DFT results

orthorhombic Ag$_{2}$AlF$_{5}$ (space group Immm) by DFT (r2SCAN) => static dielectric constant 6.8
cubic Cd$_{6}$HfO$_{8}$ (space group Fm$\bar{3}$m), lattice parameters set to Ca$_{6}$HfO$_{8}$ values by r2SCAN+D3(BJ) (remark: doubtful) => static dielectric constant 17.7